DFT results

With r2SCAN, we obtain for Ag2Au2Zn3 in C2/m (remark: metallic, and in good metals electrons carry most of the heat) a B/G of 4.14, a P-wave velocity V<sub>P</sub> of 3.52 km s⁻¹, a transverse sound velocity of 1.51 km s⁻¹, a mean sound velocity v<sub>m</sub> of 1.70 km s⁻¹, a Debye temperature (Θ<sub>D</sub>) of 201 K and a κ<sub>min</sub> of 0.57 W/m·K.
Calculations on La<sub>3</sub>HfAs<sub>4</sub> in Cmmm, no. 65 with r²SCAN+rVV10 (remark: metallic, and in good metals electrons carry most of the heat) yield a B/G of 1.64, a P-wave velocity V<sub>P</sub> of 4.67 km s⁻¹, a transverse sound velocity of 2.71 km s⁻¹, a mean sound velocity v<sub>m</sub> of 3.00 km s⁻¹, a Debye temperature (Θ<sub>D</sub>) of 300 K and a κ<sub>min</sub> of 0.63 W/m·K.
Calculations on Ca<sub>3</sub>Pd<sub>4</sub>Sn<sub>2</sub>P<sub>2</sub> in P-3m1, no. 164 with r2SCAN (remark: metallic, and in good metals electrons carry most of the heat) yield a B/G of 2.35, a P-wave velocity V<sub>P</sub> of 4.47 km s⁻¹, a transverse sound velocity of 2.33 km s⁻¹, a mean sound velocity v<sub>m</sub> of 2.60 km s⁻¹, a Debye temperature (Θ<sub>D</sub>) of 284 K and a κ<sub>min</sub> of 0.68 W/m·K.
Calculations on Ni<sub>2</sub>PdCuN in P4/mmm, no. 123 with r2SCAN (remark: metallic, and in good metals electrons carry most of the heat) yield a B/G of 2.97, a P-wave velocity V<sub>P</sub> of 5.73 km s⁻¹, a transverse sound velocity of 2.76 km s⁻¹, a mean sound velocity v<sub>m</sub> of 3.11 km s⁻¹, a Debye temperature (Θ<sub>D</sub>) of 417 K and a κ<sub>min</sub> of 1.3 W/m·K.
With r²SCAN+rVV10, we obtain for C2H12F6N2O6P2U2 in P-1 a B/G of 2.54, a P-wave velocity V<sub>P</sub> of 3.76 km s⁻¹, a transverse sound velocity of 1.91 km s⁻¹, a mean sound velocity v<sub>m</sub> of 2.14 km s⁻¹, a Debye temperature (Θ<sub>D</sub>) of 298 K and a κ<sub>min</sub> of 0.92 W/m·K.
With r²SCAN+rVV10, we obtain for BaNpS<sub>3</sub> in Pnma, no. 62 a B/G of 2.40, a P-wave velocity V<sub>P</sub> of 4.22 km s⁻¹, a transverse sound velocity of 2.19 km s⁻¹, a mean sound velocity v<sub>m</sub> of 2.45 km s⁻¹, a Debye temperature (Θ<sub>D</sub>) of 241 K and a κ<sub>min</sub> of 0.52 W/m·K.
With r²SCAN+rVV10, we obtain for C<sub>23</sub>H<sub>32</sub>O<sub>6</sub> in P1, no. 1 a B/G of 2.90, a P-wave velocity V<sub>P</sub> of 4.15 km s⁻¹, a transverse sound velocity of 2.02 km s⁻¹, a mean sound velocity v<sub>m</sub> of 2.27 km s⁻¹, a Debye temperature (Θ<sub>D</sub>) of 339 K and a κ<sub>min</sub> of 1.1 W/m·K.
With r2SCAN, we obtain for SmIr<sub>2</sub>Si<sub>2</sub> in P4/nmm, no. 129 (remark: metallic, and in good metals electrons carry most of the heat) a B/G of 2.62, a P-wave velocity V<sub>P</sub> of 4.97 km s⁻¹, a transverse sound velocity of 2.50 km s⁻¹, a mean sound velocity v<sub>m</sub> of 2.80 km s⁻¹, a Debye temperature (Θ<sub>D</sub>) of 325 K and a κ<sub>min</sub> of 0.84 W/m·K.